Crystal, Method, Remark, log10(k∞/s⁻¹) at 200 °C, log10(k∞/s⁻¹) at 300 °C, log10(k∞/s⁻¹) at 400 °C
gas-phase reaction Si(NHEt)(NMe2)3 → Si(NH2)(NMe2)3 + C2H4, transition-state theory on ωB97M-V//PBE0-D3(BJ), not checked against measurements, -18.9, -13.3, -9.3
gas-phase reaction BCl2(NEt2) → BHCl2 + EtN=CHMe, transition-state theory on CCSD(T)//PBE0-D3(BJ), not checked against measurements, -14.6, -9.7, -6.2
gas-phase reaction Sc(OiPr)3 → Sc(OH)(OiPr)2 + propene, transition-state theory on CCSD(T)//PBE0-D3(BJ), not checked against measurements, -18.2, -12.7, -8.8
gas-phase reaction AlH2(SMe) → AlH + MeSH, transition-state theory on CCSD(T)//PBE0-D3(BJ), not checked against measurements, -15.4, -10.3, -6.8
gas-phase reaction Mo(NtBu)2(OiPr)2 → Mo(NtBu)2H(OiPr) + Me2CO, transition-state theory on PBE0-D3(BJ), not checked against measurements, -3.3, -0.3, 1.8
gas-phase reaction SiF3(NHEt) → SiF3(NH2) + C2H4, transition-state theory on CCSD(T)//PBE0-D3(BJ), not checked against measurements, -21.7, -15.5, -11.2
gas-phase reaction Y(OiPr)3 → Y(OH)(OiPr)2 + propene, transition-state theory on CCSD(T)//PBE0-D3(BJ), not checked against measurements, -18.3, -12.8, -8.9
gas-phase reaction B(vinyl)3 → BH(vinyl)2 + C2H2, transition-state theory on r2SCAN-D4//PBE0-D3(BJ), not checked against measurements, -10.0, -5.7, -2.6
the gas-phase reaction InEtCl2 → InHCl2 + C2H4, transition-state theory on PBE0-D3(BJ), not checked against measurements, -10.4, -6.3, -3.4
the gas-phase reaction Sn(OtBu)2 → Sn(OH)(OtBu) + Me2C=CH2, transition-state theory on ωB97M-V//PBE0-D3(BJ), not checked against measurements, -13.4, -8.7, -5.3
gas-phase reaction Sc(NiPr2)3 → ScH(NiPr2)2 + iPrN=CMe2, transition-state theory on ωB97M(2)//PBE0-D3(BJ), not checked against measurements; the saddle lies below the separated products, 2.2, 4.9, 6.2
gas-phase reaction BiH2(OtBu) → BiH + tBuOH, transition-state theory on CCSD(T)//PBE0-D3(BJ), not checked against measurements; the products need a change of spin, -2.8, 0.0, 2.0
gas-phase reaction Ba(OEt)2 → Ba(OH)(OEt) + C2H4, transition-state theory on ωB97M(2)//PBE0-D3(BJ), not checked against measurements, -14.3, -9.4, -6.0
the gas-phase reaction MoO2(NMe2)2 → MoO2H(NMe2) + MeN=CH2, transition-state theory on r2SCAN-D4//PBE0-D3(BJ), not checked against measurements, -8.3, -4.6, -1.9
gas-phase reaction AsH2(OtBu) → AsH + tBuOH, transition-state theory on r2SCAN-D4//PBE0-D3(BJ), not checked against measurements; the products need a change of spin, -8.0, -4.3, -1.6
gas-phase reaction ZnH(OtBu) → ZnH(OH) + Me2C=CH2, transition-state theory on CCSD(T)//PBE0-D3(BJ), not checked against measurements, -14.7, -9.6, -6.1
the gas-phase reaction AsH2(iBu) → AsH + isobutane, transition-state theory on CCSD(T)//PBE0-D3(BJ), not checked against measurements; the products need a change of spin, -9.1, -5.2, -2.4
the gas-phase reaction Ti(NMe2)3(OEt) → Ti(NMe2)3(OH) + C2H4, transition-state theory on PBE0-D3(BJ), not checked against measurements, -16.6, -11.3, -7.6
the gas-phase reaction AsH2(iPr) → AsH + C3H8, transition-state theory on ωB97M-V, not checked against measurements; the products need a change of spin, -9.0, -5.1, -2.4
gas-phase reaction SnH3(NCO) → SnH2 + HNCO, transition-state theory on ωB97M(2)//PBE0-D3(BJ), not checked against measurements, -11.6, -7.2, -4.1
gas-phase reaction TiCp(OiPr)3 → TiCp(OH)(OiPr)2 + propene, transition-state theory on PBE0-D3(BJ), not checked against measurements, -13.6, -8.8, -5.5
gas-phase reaction SiH3(NHEt) → SiH3(NH2) + C2H4, transition-state theory on ωB97M-V//PBE0-D3(BJ), not checked against measurements, -19.8, -14.0, -10.0
gas-phase reaction AlCl2(OiPr) → AlHCl2 + Me2CO, transition-state theory on CCSD(T)//PBE0-D3(BJ), not checked against measurements; the saddle lies below the separated products, -1.2, 1.3, 3.2
gas-phase reaction Sn(tBu)(NMe2)3 → SnH(NMe2)3 + Me2C=CH2, transition-state theory on ωB97M(2)//PBE0-D3(BJ), not checked against measurements, -21.1, -15.1, -10.8